DFT results

LaMnZn2 in P4/mmm, no. 123 by DFT-PBEsol => lattice constant a 3.208 Å, unit-cell parameter c 7.143 Å, mass density 7.335 g/cm3, mean nearest-neighbour distance 2.765 Å, distance from zinc to the closest atom in its first coordination shell 2.620 Å, longest Zn bond length in the first coordination shell 2.622 Å
MnSe in Pmc21, -2% uniaxial strain along [100] by DFT (LDA) => lattice constant a 3.868 Å, length of lattice vector b 6.661 Å, unit-cell parameter c 6.646 Å, mass density 5.194 g/cm3, mean nearest-neighbour distance 2.395 Å, distance from selenium to the closest atom in its first coordination shell 2.395 Å; vs lab value: unstrained MnSe (cubic, Fm-3m): density 5.59 g/cm³ (288 K)
Zr4MoNi in F-43m, no. 216 by DFT-PBE => lattice constant a 12.41 Å
ZnAl2SnO6 in P-3m1, no. 164 by PBE+D3(BJ) => lattice constant a 3.113 Å, unit-cell parameter c 13.50 Å, mass density 4.895 g/cm3, mean nearest-neighbour distance 1.898 Å, distance from zinc to the closest atom in its first coordination shell 2.120 Å, longest Zn bond length in the first coordination shell 2.120 Å